Computed values

Within a learned potential, on slabs that it relaxed and DFT didn't, KSe2 (I4/mcm) is found to have a mean surface energy of the equilibrium shape, from slabs that a learned potential relaxed and DFT didn't of 0.08 J/m², a share of the equilibrium shape on its main form of face, from slabs that a learned potential relaxed and DFT didn't of 94 %, a flatness of the equilibrium shape, from slabs that a learned potential relaxed and DFT didn't of 1, an elongation of the equilibrium shape, from slabs that a learned potential relaxed and DFT didn't of 2.28 and a sphericity of the equilibrium shape, from slabs that a learned potential relaxed and DFT didn't of 0.85.
Within a learned potential, on slabs that it relaxed and DFT didn't, Ni$_{3}$CaO$_{6}$ (P6$_{3}$/m, No. 176) is found to have a mean surface energy of the equilibrium shape, from slabs that a learned potential relaxed and DFT didn't of 1.17 J/m², a share of the equilibrium shape on its main form of face, from slabs that a learned potential relaxed and DFT didn't of 33 %, a flatness of the equilibrium shape, from slabs that a learned potential relaxed and DFT didn't of 1, an elongation of the equilibrium shape, from slabs that a learned potential relaxed and DFT didn't of 1.06 and a sphericity of the equilibrium shape, from slabs that a learned potential relaxed and DFT didn't of 0.96.
Nb$_{3}$InO$_{6}$ (P$\bar{6}$2m, No. 189) was studied in a learned potential, on slabs that it relaxed and DFT didn't, where its mean surface energy of the equilibrium shape, from slabs that a learned potential relaxed and DFT didn't equals 0.42 J/m², its share of the equilibrium shape on its main form of face, from slabs that a learned potential relaxed and DFT didn't equals 54 %, its flatness of the equilibrium shape, from slabs that a learned potential relaxed and DFT didn't equals 3.73, its elongation of the equilibrium shape, from slabs that a learned potential relaxed and DFT didn't equals 1 and its sphericity of the equilibrium shape, from slabs that a learned potential relaxed and DFT didn't equals 0.71.
Within a learned potential, on slabs that it relaxed and DFT didn't, SnIn$_{2}$HgP$_{4}$ (I$\bar{4}$, No. 82) is found to have a mean surface energy of the equilibrium shape, from slabs that a learned potential relaxed and DFT didn't of 0.84 J/m², a share of the equilibrium shape on its main form of face, from slabs that a learned potential relaxed and DFT didn't of 33 %, a flatness of the equilibrium shape, from slabs that a learned potential relaxed and DFT didn't of 1, an elongation of the equilibrium shape, from slabs that a learned potential relaxed and DFT didn't of 1.01 and a sphericity of the equilibrium shape, from slabs that a learned potential relaxed and DFT didn't of 0.96.
AlCo$_{2}$Si (Fm$\bar{3}$m, No. 225) was studied in a learned potential, on slabs that it relaxed and DFT didn't, where its mean surface energy of the equilibrium shape, from slabs that a learned potential relaxed and DFT didn't equals 1.87 J/m², its share of the equilibrium shape on its main form of face, from slabs that a learned potential relaxed and DFT didn't equals 100 %, its flatness of the equilibrium shape, from slabs that a learned potential relaxed and DFT didn't equals 1, its elongation of the equilibrium shape, from slabs that a learned potential relaxed and DFT didn't equals 1 and its sphericity of the equilibrium shape, from slabs that a learned potential relaxed and DFT didn't equals 0.90.
Within a learned potential, on slabs that it relaxed and DFT didn't, KLi11Au6Sn6 (P-3m1) is found to have a mean surface energy of the equilibrium shape, from slabs that a learned potential relaxed and DFT didn't of 0.66 J/m², a share of the equilibrium shape on its main form of face, from slabs that a learned potential relaxed and DFT didn't of 41 %, a flatness of the equilibrium shape, from slabs that a learned potential relaxed and DFT didn't of 1.67, an elongation of the equilibrium shape, from slabs that a learned potential relaxed and DFT didn't of 1 and a sphericity of the equilibrium shape, from slabs that a learned potential relaxed and DFT didn't of 0.87.
Within a learned potential, on slabs that it relaxed and DFT didn't, PdSrO$_{3}$ (Pbca, No. 61) is found to have a mean surface energy of the equilibrium shape, from slabs that a learned potential relaxed and DFT didn't of 0.95 J/m², a share of the equilibrium shape on its main form of face, from slabs that a learned potential relaxed and DFT didn't of 47 %, a flatness of the equilibrium shape, from slabs that a learned potential relaxed and DFT didn't of 1.08, an elongation of the equilibrium shape, from slabs that a learned potential relaxed and DFT didn't of 2.79 and a sphericity of the equilibrium shape, from slabs that a learned potential relaxed and DFT didn't of 0.82.
Within a learned potential, on slabs that it relaxed and DFT didn't, SnHfSeS$_{2}$ (Pnma, No. 62) is found to have a mean surface energy of the equilibrium shape, from slabs that a learned potential relaxed and DFT didn't of 0.33 J/m², a share of the equilibrium shape on its main form of face, from slabs that a learned potential relaxed and DFT didn't of 41 %, a flatness of the equilibrium shape, from slabs that a learned potential relaxed and DFT didn't of 1.26, an elongation of the equilibrium shape, from slabs that a learned potential relaxed and DFT didn't of 2.43 and a sphericity of the equilibrium shape, from slabs that a learned potential relaxed and DFT didn't of 0.81.